compound & space group & case & functional & result \\
\hline
LaPdBi2 & P4/nmm & (100) surface, 9.3 Å film & PET-OMat-S (machine-learned potential) & surface energy 0.59 J/m² \\
NiBiTe & No. 31 & - & HSEsol & density of states within about 0.2 eV of the Fermi level 0.487 states/eV per atom \\